Simulation summary

We ran r2SCAN on largely disordered RuSc on amorphous ZrO2 (remark: a learned potential made the glass; this method failed its lab check) and found that its Φm,eff is 3.601 eV.
When crystalline tungsten carbide on an a-HfSiO₄ substrate, with 4.5 O/nm² at the interface is calculated with r2SCAN (remark: a learned potential made the glass; this method failed its lab check), the Φm,eff is 5.885 eV.
When HfTi on an a-ZrO₂ substrate is calculated with r2SCAN (remark: a learned potential made the glass; this method failed a lab check: effective work function on HfO₂), the Φm,eff is 3.685 eV.
When crystalline Mo₃ZrN₄ on an a-HfO₂ substrate, with 4.5 O/nm² at the interface is calculated with r2SCAN (remark: a learned potential made the glass; this method failed its lab check), the Φm,eff is 4.977 eV.
When RuSr on amorphous Al2O3 is calculated with r2SCAN (remark: a learned potential made the glass; this method failed a lab check: effective work function on HfO₂), the Φm,eff is 3.220 eV.
When crystalline IrNb on amorphous HfO2 with 7 O/nm² between them is calculated with r2SCAN (remark: a learned potential made the glass; this method failed its lab check), the Φm,eff is 4.627 eV.
We ran r2SCAN on SbSr on amorphous HfO2 (remark: a learned potential made the glass; this method failed a lab check: effective work function on HfO₂) and found that its Φm,eff is 3.493 eV.
We ran r2SCAN on largely disordered AlAu on an a-HfO₂ substrate, with 4.5 O/nm² at the interface (remark: a learned potential made the glass; this method failed its lab check) and found that its Φm,eff is 3.818 eV.
We ran r2SCAN on largely disordered BeW on an a-Al₂O₃ substrate, with 4.5 O/nm² at the interface (remark: a learned potential made the glass; this method failed its lab check) and found that its Φm,eff is 4.412 eV.
When crystalline CuRu on an a-Al₂O₃ substrate, with 2 O/nm² at the interface is calculated with r2SCAN (remark: a learned potential made the glass; this method failed its lab check), the Φm,eff is 5.108 eV.
When largely disordered LuRe on an a-ZrO₂ substrate, with 7 O/nm² at the interface is calculated with r2SCAN (remark: a learned potential made the glass; this method failed its lab check), the Φm,eff is 3.416 eV.
We ran r2SCAN on crystalline Ni₃Ru on an a-HfO₂ substrate (remark: a learned potential made the glass; this method failed its lab check) and found that its Φm,eff is 4.529 eV.
When crystalline Mo₃ZrC₄ on an a-HfSiO₄ substrate, with 4.5 O/nm² at the interface is calculated with r2SCAN (remark: a learned potential made the glass; this method failed its lab check), the Φm,eff is 4.395 eV.
When W₃Nb on an a-ZrO₂ substrate is calculated with r2SCAN (remark: a learned potential made the glass; this method failed a lab check: effective work function on HfO₂), the Φm,eff is 4.034 eV.
We ran r2SCAN on crystalline TaZrC₂ on an a-ZrO₂ substrate (remark: a learned potential made the glass; this method failed its lab check) and found that its Φm,eff is 3.696 eV.
When Cr₃Ta on an a-ZrO₂ substrate is calculated with r2SCAN (remark: a learned potential made the glass; this method failed a lab check: effective work function on HfO₂), the Φm,eff is 4.036 eV.
We ran r2SCAN on largely disordered AlTl on an a-ZrO₂ substrate, with 7 O/nm² at the interface (remark: a learned potential made the glass; this method failed its lab check) and found that its Φm,eff is 3.640 eV.
When crystalline Pt₃W on an a-ZrO₂ substrate, with 2 O/nm² at the interface is calculated with r2SCAN (remark: a learned potential made the glass; this method failed its lab check), the Φm,eff is 4.992 eV.
We ran r2SCAN on NbV on an a-SiO₂ substrate (remark: a learned potential made the glass) and found that its Φm,eff is 3.907 eV and its work function Φ of the detached electrode is 3.866 eV.
We ran r2SCAN on crystalline Ru₃Mo on an a-Al₂O₃ substrate, with 2 O/nm² at the interface (remark: a learned potential made the glass; this method failed its lab check) and found that its Φm,eff is 4.690 eV.
We ran r2SCAN on crystalline Hf3WN4 on amorphous ZrO2 (remark: a learned potential made the glass; this method failed its lab check) and found that its Φm,eff is 4.206 eV.
When largely disordered Zn₃Pt on an a-ZrO₂ substrate, with 2 O/nm² at the interface is calculated with r2SCAN (remark: a learned potential made the glass; this method failed its lab check), the Φm,eff is 4.381 eV.
When crystalline V3TiN4 on amorphous HfO2 is calculated with r2SCAN (remark: a learned potential made the glass; this method failed its lab check), the Φm,eff is 3.971 eV.
We ran r2SCAN on crystalline Hf3TiN4 on amorphous Al2O3 with 4.5 O/nm² between them (remark: a learned potential made the glass; this method failed its lab check) and found that its Φm,eff is 4.387 eV.
We ran r2SCAN on crystalline Ta₃Ti on an a-ZrO₂ substrate, with 7 O/nm² at the interface (remark: a learned potential made the glass; this method failed its lab check) and found that its Φm,eff is 3.733 eV.
We ran r2SCAN on largely disordered CdV on an a-HfO₂ substrate, with 2 O/nm² at the interface (remark: a learned potential made the glass; this method failed its lab check) and found that its Φm,eff is 3.981 eV.
We ran r2SCAN on bismuth on an a-HfO₂ substrate (remark: a learned potential made the glass; this method failed a lab check: effective work function on HfO₂) and found that its Φm,eff is 4.415 eV.
We ran r2SCAN on largely disordered La3Hf on amorphous Al2O3 with 4.5 O/nm² between them (remark: a learned potential made the glass; this method failed its lab check) and found that its Φm,eff is 2.893 eV.
When technetium on an a-Al₂O₃ substrate is calculated with r2SCAN (remark: a learned potential made the glass; this method failed a lab check: effective work function on HfO₂), the Φm,eff is 4.171 eV.
We ran r2SCAN on crystalline OsTi on an a-Al₂O₃ substrate, with 2 O/nm² at the interface (remark: a learned potential made the glass; this method failed its lab check) and found that its Φm,eff is 4.555 eV.
We ran r2SCAN on crystalline Nb₃TaC₄ on an a-HfO₂ substrate, with 7 O/nm² at the interface (remark: a learned potential made the glass; this method failed its lab check) and found that its Φm,eff is 4.063 eV.
When largely disordered Ir₃Pb on an a-ZrO₂ substrate, with 4.5 O/nm² at the interface is calculated with r2SCAN (remark: a learned potential made the glass; this method failed its lab check), the Φm,eff is 5.013 eV.